* Si-substituted anatase TiO2 (1 Si on Ti sites per 8 formula units), (101) film at -2% biaxial strain, space group Cm, the ideal anatase cell's axes: PBEsol on r2SCAN+rVV10 geometries (remark: not checked against measurements) average Born effective charge of O along the a axis -2.96 e, average Born dynamical charge of O along b -3.09 e, mean cc component of the Born effective charge tensor of O -2.67 e
* clean copper (111) surface, (cyclopentadienyl)tris(dimethylamido)hafnium adsorbed on a full inhibitor layer of 3-hexyne (bound by hexyne → C6H9* + ½ H2; 2.7 per nm²), less one molecule per cell,, 1.48 nm² cell: transition-state theory on rev-vdW-DF2//r2SCAN+rVV10 (remark: not checked against measurements; with estimated vibrations) Arrhenius activation energy for molecular desorption (250 °C) 0.73 eV, common logarithm of k_des in s⁻¹ for the molecularly adsorbed species leaving intact at 150 °C 10.4, common logarithm of k_des in s⁻¹ for the molecularly adsorbed species leaving intact at 250 °C 12.1
* a-HfO2 (6.7 OH/nm²), reaction O-H* + HfCp2Cl2 → O-Hf(C5H5)2Cl* + HCl (HfCp2Cl2 = dichlorobis(cyclopentadienyl)hafnium) at a full inhibitor layer of (dimethylamino)trimethylsilane (bound by SiMe3(NMe2) + H* → SiC3H9* + C2H7N; 2.5 per nm²), less one molecule per cell,, 1.19 nm² cell, gas at 10 Pa: transition-state theory on optB88-vdW//r2SCAN+rVV10 (remark: not checked against measurements; from a constrained structure, not a true saddle; one patch of a glass that a learned potential made; with estimated vibrations) log10 of the net rate per site in s⁻¹ at 150 °C, ignoring competing reactions -4.6, log10 of the net rate per site in s⁻¹ at 250 °C, ignoring competing reactions -3.2, log10 of the net rate per site in s⁻¹ at 350 °C, ignoring competing reactions -2.7
* pair of neutral H and Y atoms in vacuum, lowest electronic state found: scalar-relativistic r2SCAN HOMO level at 0.6 Å separation -3.97 eV, HOMO level at 0.7 Å separation -4.06 eV, HOMO level at 0.8 Å separation -4.07 eV, HOMO level at 0.9 Å separation -4.01 eV, HOMO level at 1 Å separation -3.92 eV, HOMO level at 1.1 Å separation -3.84 eV
* Ru (space group P63/mmc), (20-21) surface, unreconstructed, terrace ending in a close pair of planes, vicinal to (10-10), second lowest-energy edge termination in PBEsol, whose least coordinated atom is Ru with 6 neighbours: LDA on rescaled PBEsol geometries (remark: not checked against measurements) surface energy per unit area 4.01 J m⁻²
* gas-phase reaction SnCl3(OSiH3) → SnCl3 + OSiH3: a collision-limit estimate on PBE0-D3(BJ) (remark: not checked against measurements) common logarithm of an upper bound on the high-pressure-limit rate constant in s⁻¹ at 200 °C -20.3, common logarithm of an upper bound on the high-pressure-limit rate constant in s⁻¹ at 300 °C -13.5, common logarithm of an upper bound on the high-pressure-limit rate constant in s⁻¹ at 400 °C -8.7
* a-Al2O3/a-InGaZn4O7 interface with a nearby oxygen vacancy, 3.0 Å into the amorphous Al2O3 from interface 1, at a site bonded to 3 Al: HSE06 hybrid DFT (remark: one site in one model) net spin moment, q = 0 0.00 μB, nearest Al–Al spacing across the vacancy for q = 0 2.67 Å
* gas-phase reaction GaCl2(iPr-amd) → GaCl2 + iPr-amd, iPr-amd: N,N'-diisopropylacetamidinato: a collision-limit estimate on ωB97M(2)//PBE0-D3(BJ) (remark: not checked against measurements) common logarithm of an upper bound on the high-pressure-limit rate constant in s⁻¹ at 200 °C -26.7, common logarithm of an upper bound on the high-pressure-limit rate constant in s⁻¹ at 300 °C -18.4, common logarithm of an upper bound on the high-pressure-limit rate constant in s⁻¹ at 400 °C -12.6
* In-substituted wurtzite AlN (33.3% cation-site substitution), (0001) film at +2% biaxial strain, one quasi-random Al32In16N48 cell, uniform polarization reversal through the layered hexagonal structure: HSE06 on r2SCAN+rVV10 geometries (remark: not checked against measurements) barrier height for polarization switching 393.2 meV per formula unit
* NiSi (space group Pnma, No. 62), isolated 1.84 nm thick (010) slab, 11 atomic layers, with 3.5 F atoms/nm² adsorbed in an ordered layer on the top face: RPBE on rescaled r2SCAN geometries Fermi-level DOS normalized per conductor atom 0.358 states/(eV atom)
* initially bare Si(100), with buckled dimers (p(2×2)), after adding 10.2 Cl per nm², one impact of a neutral 25 eV Ar atom, incident along the normal, aimed at a point 0.1 Å from the highest atom, which is Cl, on a line that passes 0.10 Å from Cl 1.0 Å above the top and 1.68 Å from Si at the top, slab at 0 K, depths below the host's highest atom, negative above it: r2SCAN molecular dynamics (remark: one trajectory, not a mean) projectile depth position (t = 86.1 fs) -2.11 Å, projectile depth position (t = 127 fs) -2.15 Å, projectile depth position (t = 211 fs) -2.27 Å, projectile depth position (t = 295 fs) -2.39 Å, projectile depth position (t = 337 fs) -2.47 Å, projectile depth position (t = 421 fs) -2.76 Å
* clean (100) surface of tungsten, one impact of a neutral 8 eV He atom, incident along the normal, on a line that passes 1.46 Å from W at the top and 1.59 Å from W at the top, slab at 0 K, depths below the host's highest atom, negative above it: r2SCAN molecular dynamics (remark: one trajectory, not a mean) kinetic energy of the target slab 24.5 fs into the simulation 0.32 eV, kinetic energy of the target slab 28 fs into the simulation 0.50 eV, kinetic energy of the target slab 37.1 fs into the simulation 0.60 eV, kinetic energy of the target slab 44.4 fs into the simulation 0.51 eV, kinetic energy of the target slab 47.9 fs into the simulation 0.45 eV, kinetic energy of the target slab 54.9 fs into the simulation 0.35 eV